With scalar-relativistic r2SCAN, we obtain for a two-atom system of uncharged Ta and Os in free space (different orbitals for different spins, lowest state found) a net number of unpaired spins (0.45 Å apart) of 1, a net number of unpaired spins (0.5 Å apart) of 1, a net number of unpaired spins (0.7 Å apart) of 3, a net number of unpaired spins (0.8 Å apart) of 3, a net number of unpaired spins (0.9 Å apart) of 3 and a net number of unpaired spins (1.2 Å apart) of 1.
Calculations on a two-atom system of uncharged N and Al in free space (different orbitals for different spins, lowest state found) with scalar-relativistic Hartree-Fock (remark: unlike r2SCAN's) yield a net number of unpaired spins (0.125 Å apart) of 2.
With scalar-relativistic MP2, we obtain for an isolated pair of neutral Nb and Ru atoms (lowest electronic state found, spin-unrestricted) (remark: less sure, as one determinant describes the pair poorly; unlike r2SCAN's) a net number of unpaired spins (2 Å apart) of 3.
With scalar-relativistic r2SCAN, we obtain for an isolated pair of neutral Y and Ag atoms (lowest electronic state found, spin-unrestricted) a net number of unpaired spins (0.9 Å apart) of 2, a net number of unpaired spins (1 Å apart) of 2, a net number of unpaired spins (1.1 Å apart) of 2, a net number of unpaired spins (1.2 Å apart) of 2, a net number of unpaired spins (1.3 Å apart) of 2 and a net number of unpaired spins (1.4 Å apart) of 2.
Calculations on a two-atom system of uncharged Zr and Bi in free space (different orbitals for different spins, lowest state found) with scalar-relativistic r2SCAN yield a net number of unpaired spins (0.35 Å apart) of 1, a net number of unpaired spins (0.4 Å apart) of 3, a net number of unpaired spins (0.45 Å apart) of 5, a net number of unpaired spins (0.5 Å apart) of 3, a net number of unpaired spins (0.6 Å apart) of 1 and a net number of unpaired spins (0.7 Å apart) of 1.
With scalar-relativistic r2SCAN, we obtain for atomic Ta (isolated, charge 0) (lowest-energy spin-unrestricted solution found) (remark: lacks spin-orbit coupling, which matters here) a net number of unpaired spins of 3.
Calculations on a two-atom system of uncharged O and K in free space (different orbitals for different spins, lowest state found) with scalar-relativistic Hartree-Fock (remark: unlike r2SCAN's) yield a net number of unpaired spins (0.15 Å apart) of 1, a net number of unpaired spins (0.2 Å apart) of 1, a net number of unpaired spins (0.25 Å apart) of 1 and a net number of unpaired spins (0.3 Å apart) of 1.
Calculations on a two-atom system of uncharged Cr and Sr in free space (different orbitals for different spins, lowest state found) with scalar-relativistic LDA (remark: unlike r2SCAN's) yield a net number of unpaired spins (1.2 Å apart) of 2, a net number of unpaired spins (1.3 Å apart) of 2, a net number of unpaired spins (1.4 Å apart) of 2, a net number of unpaired spins (1.5 Å apart) of 2 and a net number of unpaired spins (1.6 Å apart) of 2.
Calculations on a two-atom system of uncharged Ar and Hf in free space (different orbitals for different spins, lowest state found) with scalar-relativistic r2SCAN yield a net number of unpaired spins (0.3 Å apart) of 2, a net number of unpaired spins (0.35 Å apart) of 2, a net number of unpaired spins (0.4 Å apart) of 2, a net number of unpaired spins (0.45 Å apart) of 0.00, a net number of unpaired spins (0.5 Å apart) of 0.00 and a net number of unpaired spins (0.6 Å apart) of 0.00.
With scalar-relativistic r2SCAN, we obtain for a two-atom system of uncharged Rh and W in free space (different orbitals for different spins, lowest state found) (remark: spin-contaminated, so the true ground state's may differ) a net number of unpaired spins (0.8 Å apart) of 3.
With scalar-relativistic r2SCAN, we obtain for a two-atom system of uncharged C and V in free space (different orbitals for different spins, lowest state found) a net number of unpaired spins (0.35 Å apart) of 1, a net number of unpaired spins (0.4 Å apart) of 1, a net number of unpaired spins (0.45 Å apart) of 1, a net number of unpaired spins (0.5 Å apart) of 3, a net number of unpaired spins (0.6 Å apart) of 3 and a net number of unpaired spins (0.7 Å apart) of 3.
Calculations on a two-atom system of uncharged Li and Sr in free space (different orbitals for different spins, lowest state found) with scalar-relativistic r2SCAN yield a net number of unpaired spins (0.8 Å apart) of 3, a net number of unpaired spins (0.9 Å apart) of 3, a net number of unpaired spins (1 Å apart) of 3, a net number of unpaired spins (1.1 Å apart) of 3, a net number of unpaired spins (1.2 Å apart) of 3 and a net number of unpaired spins (1.3 Å apart) of 3.
With scalar-relativistic ωB97M-V, we obtain for a two-atom system of uncharged C and Na in free space (different orbitals for different spins, lowest state found) (remark: unlike r2SCAN's) a net number of unpaired spins (1.4 Å apart) of 1.
Calculations on a two-atom system of uncharged Ar and Mo in free space (different orbitals for different spins, lowest state found) with scalar-relativistic LDA (remark: unlike r2SCAN's) yield a net number of unpaired spins (0.3 Å apart) of 4, a net number of unpaired spins (1.1 Å apart) of 2, a net number of unpaired spins (1.2 Å apart) of 0.00 and a net number of unpaired spins (2 Å apart) of 4.
With scalar-relativistic r2SCAN, we obtain for a two-atom system of uncharged B and V in free space (different orbitals for different spins, lowest state found) (remark: spin-contaminated, so the true ground state's may differ) a net number of unpaired spins (0.4 Å apart) of 0.00, a net number of unpaired spins (0.45 Å apart) of 0.00, a net number of unpaired spins (0.5 Å apart) of 0.00, a net number of unpaired spins (0.6 Å apart) of 0.00, a net number of unpaired spins (0.7 Å apart) of 0.00 and a net number of unpaired spins (0.8 Å apart) of 0.00.
Calculations on a two-atom system of uncharged Ru and Tl in free space (different orbitals for different spins, lowest state found) with scalar-relativistic LDA (remark: unlike r2SCAN's) yield a net number of unpaired spins (1.8 Å apart) of 1 and a net number of unpaired spins (2 Å apart) of 1.
With scalar-relativistic r2SCAN, we obtain for an isolated pair of neutral Cd and Re atoms (lowest electronic state found, spin-unrestricted) a net number of unpaired spins (1.1 Å apart) of 3, a net number of unpaired spins (1.2 Å apart) of 3, a net number of unpaired spins (1.3 Å apart) of 3, a net number of unpaired spins (1.4 Å apart) of 3, a net number of unpaired spins (1.5 Å apart) of 3 and a net number of unpaired spins (1.6 Å apart) of 3.
With scalar-relativistic ωB97M-V, we obtain for an isolated pair of neutral Be and Ni atoms (lowest electronic state found, spin-unrestricted) (remark: unlike r2SCAN's) a net number of unpaired spins (0.5 Å apart) of 0.00 and a net number of unpaired spins (0.6 Å apart) of 0.00.
Calculations on a two-atom system of uncharged Ca and Zn in free space (different orbitals for different spins, lowest state found) with scalar-relativistic MP2 (remark: unlike r2SCAN's) yield a net number of unpaired spins (2.2 Å apart) of 0.00 and a net number of unpaired spins (2.4 Å apart) of 0.00.
Calculations on an isolated pair of neutral Ar and Ge atoms (lowest electronic state found, spin-unrestricted) with scalar-relativistic LDA (remark: unlike r2SCAN's) yield a net number of unpaired spins (0.5 Å apart) of 2.
With scalar-relativistic r2SCAN, we obtain for a two-atom system of uncharged Li and Hg in free space (different orbitals for different spins, lowest state found) a net number of unpaired spins (2.6 Å apart) of 1.
Calculations on a two-atom system of uncharged B and Hf in free space (different orbitals for different spins, lowest state found) with scalar-relativistic r2SCAN yield a net number of unpaired spins (1.6 Å apart) of 1 and a net number of unpaired spins (1.8 Å apart) of 3.
With scalar-relativistic CCSD(T), we obtain for a two-atom system of uncharged P and Kr in free space (different orbitals for different spins, lowest state found) (remark: unlike r2SCAN's) a net number of unpaired spins (0.9 Å apart) of 1.
With scalar-relativistic r2SCAN, we obtain for an isolated pair of neutral He and Se atoms (lowest electronic state found, spin-unrestricted) a net number of unpaired spins (0.07 Å apart) of 0.00, a net number of unpaired spins (0.1 Å apart) of 0.00, a net number of unpaired spins (0.125 Å apart) of 0.00, a net number of unpaired spins (0.15 Å apart) of 0.00, a net number of unpaired spins (0.2 Å apart) of 0.00 and a net number of unpaired spins (0.25 Å apart) of 0.00.
Calculations on a two-atom system of uncharged Tc and Os in free space (different orbitals for different spins, lowest state found) with scalar-relativistic PBE0 (remark: unlike r2SCAN's) yield a net number of unpaired spins (0.35 Å apart) of 3.
With scalar-relativistic r2SCAN, we obtain for an isolated pair of neutral Zr and Lu atoms (lowest electronic state found, spin-unrestricted) a net number of unpaired spins (0.8 Å apart) of 1, a net number of unpaired spins (0.9 Å apart) of 3, a net number of unpaired spins (1 Å apart) of 1, a net number of unpaired spins (1.1 Å apart) of 1, a net number of unpaired spins (1.2 Å apart) of 3 and a net number of unpaired spins (1.3 Å apart) of 3.
Calculations on a two-atom system of uncharged Cd and Os in free space (different orbitals for different spins, lowest state found) with scalar-relativistic MP2 (remark: unlike r2SCAN's) yield a net number of unpaired spins (0.9 Å apart) of 0.00, a net number of unpaired spins (1.3 Å apart) of 0.00 and a net number of unpaired spins (1.6 Å apart) of 0.00.
With scalar-relativistic r2SCAN, we obtain for a two-atom system of uncharged Br and Pd in free space (different orbitals for different spins, lowest state found) a net number of unpaired spins (1.4 Å apart) of 1, a net number of unpaired spins (1.5 Å apart) of 1, a net number of unpaired spins (1.6 Å apart) of 1, a net number of unpaired spins (1.8 Å apart) of 1, a net number of unpaired spins (2 Å apart) of 1 and a net number of unpaired spins (2.2 Å apart) of 1.
Calculations on a two-atom system of uncharged O and Te in free space (different orbitals for different spins, lowest state found) with scalar-relativistic r2SCAN yield a net number of unpaired spins (1.1 Å apart) of 2, a net number of unpaired spins (1.2 Å apart) of 2, a net number of unpaired spins (1.3 Å apart) of 2, a net number of unpaired spins (1.4 Å apart) of 2, a net number of unpaired spins (1.5 Å apart) of 2 and a net number of unpaired spins (1.6 Å apart) of 2.
Calculations on a two-atom system of uncharged Mo and Hf in free space (different orbitals for different spins, lowest state found) with scalar-relativistic CCSD(T) (remark: unlike r2SCAN's) yield a net number of unpaired spins (1.6 Å apart) of 0.00.
Calculations on a two-atom system of uncharged I and Tl in free space (different orbitals for different spins, lowest state found) with scalar-relativistic r2SCAN yield a net number of unpaired spins (0.9 Å apart) of 0.00, a net number of unpaired spins (1 Å apart) of 0.00, a net number of unpaired spins (1.1 Å apart) of 0.00, a net number of unpaired spins (1.2 Å apart) of 0.00, a net number of unpaired spins (1.3 Å apart) of 0.00 and a net number of unpaired spins (1.4 Å apart) of 0.00.
Calculations on an isolated pair of neutral Mg and Sc atoms (lowest electronic state found, spin-unrestricted) with scalar-relativistic r2SCAN yield a net number of unpaired spins (1.6 Å apart) of 3, a net number of unpaired spins (2.2 Å apart) of 3, a net number of unpaired spins (2.4 Å apart) of 3, a net number of unpaired spins (2.6 Å apart) of 3 and a net number of unpaired spins (2.8 Å apart) of 3.